Calculated properties

ordered InP0.5As0.5 [R3m] by GFN1-xTB (tight binding) → relative total energy (R-3m phase taken as zero) 215.1 meV/atom
Ni3Fe [Pmmn] by MACE-MPA-0 (machine-learned potential) → relative total energy (R-3m phase taken as zero) -67.14 meV/atom
sodium cobalt oxide [Pmmn] by GGA-PBE (remark: doubtful: it includes the strain energy of another functional's geometry) → relative total energy (R-3m phase taken as zero) 134.6 meV/atom
MgO [Fm-3m] by MACE-MPA-0 (machine-learned potential) → relative total energy (R-3m phase taken as zero) -58.83 meV/atom
B2 CoFe [Pm-3m] by PET-OMat-S (machine-learned potential) → relative total energy (R-3m phase taken as zero) -128.8 meV/atom
ordered Ti0.5Zr0.5O2 [Cmmm] by GGA-PBEsol → relative total energy (R-3m phase taken as zero) -89.58 meV/atom
4H-carborundum by GFN1-xTB (tight binding) → relative total energy (R-3m phase taken as zero) -608.8 meV/atom
cadmium dichloride [P-3m1] by DFT-LDA → relative total energy (R-3m phase taken as zero) -9.92 meV/atom
elemental antimony [R-3m], initial space group P21/m by rev-vdW-DF2 (remark: doubtful: it includes the strain energy of another functional's geometry) → relative total energy (R-3m phase taken as zero) 50.60 meV/atom
HfSnSe4 [Cmmm] by PET-OMAD-S (machine-learned potential) → relative total energy (R-3m phase taken as zero) -19.55 meV/atom
AuAg3 [P63/mmc] by revPBE+D3(BJ) (remark: doubtful: it includes the strain energy of another functional's geometry) → relative total energy (R-3m phase taken as zero) -11.38 meV/atom
GeSb2Te4 [R3m] by MACE-MPA-0 (machine-learned potential) (remark: doubtful: it includes the strain energy of another functional's geometry) → relative total energy (R-3m phase taken as zero) -115.7 meV/atom
TiS [Fm-3m] by r2SCAN meta-GGA (remark: doubtful: it includes the strain energy of another functional's geometry) → relative total energy (R-3m phase taken as zero) 138.3 meV/atom
MgS2 [P63/mmc] by LDA (VWN) (remark: doubtful: it includes the strain energy of another functional's geometry) → relative total energy (R-3m phase taken as zero) 2.39 meV/atom
body-centered tetragonal indium metal by r2SCAN meta-GGA (remark: doubtful: it includes the strain energy of another functional's geometry) → relative total energy (R-3m phase taken as zero) -5.17 meV/atom
ordered Mg0.75Zn0.25O [Cmmm] by revPBE (remark: doubtful: it includes the strain energy of another functional's geometry) → relative total energy (R-3m phase taken as zero) -2.57 meV/atom